DFT results

formula  symmetry  case  method  result
Pd3In2Ge  P6/mmm  -  r²SCAN  calculated density 8.777 g/cm3; mean nearest-neighbour (NN) spacing 2.739 Å; lattice constant a 5.436 Å; cell length c 4.595 Å; avg. NN distance at the Pd site (10 neighbors) 2.744 Å
Mg3AgCu2  P-3m1, no. 164  -  HSE06  calculated Eg 0.00 eV
BaCoNiSb2  I-4m2, no. 119  -  SevenNet-0 (machine-learned potential)  volume 23.7 Å3/atom
cubic BaF2  Fm-3m, no. 225  -  PBEsol  ω_max(Γ) of the simulation cell 317.2 cm-1
tetragonal copper nitroprusside (FeCuC5N6O)  -  -2.4% (001) biaxial strain  HSE06  lowest optical-branch frequency at the BZ center (negative for an imaginary mode) -55.90 cm-1
InTeS  Cmcm, no. 63  under an applied pressure of 4.5 GPa  PET-OMAD-S (machine-learned potential)  lowest optical-branch frequency at the BZ center (negative for an imaginary mode) 38.66 cm-1
MoGeSi  F222  -  PBEsol  longitudinal wave velocity of the polycrystalline aggregate 6.539 km/s; polycrystalline transverse sound velocity 3.634 km/s; Debye temperature (elastic) 499.3 K
Mg2AgInSe4  I-42m, no. 121  under an applied pressure of 2 GPa  PBEsol  lowest optical-branch frequency at the BZ center (negative for an imaginary mode) 34.34 cm-1